First-principles data

| crystal | space group | functional | net magnetic moment μ [μB/atom] |
|---|---|---|---|
| MgCoGeO₄ | Pnma | PBE+U | 0.00 |